Simulation summary

Compound, System, Method, Remark, Shortest As-Mo distance from the solute [Å], Shortest As-Ti distance from the solute [Å], Shortest As-Si distance from the solute [Å], Shortest As-N distance from the solute [Å], Bader charge of the As solute [e], Voronoi volume of the As solute [Å³]
As-on-Si substitution at the tetragonal-MoSi2(110)/TiN(001) coincidence interface, "minimum-energy site, areal solute density 1/1.06 nm⁻², commensurate 6:12 surface cells, θ = 1.7°, ε(TiN) = 2.7%, -3.8%", DFT (r2SCAN), "an idealized interface, with no sites tried inside the TiN", 2.59, 2.65, 2.65, 2.88, -0.65, 14.8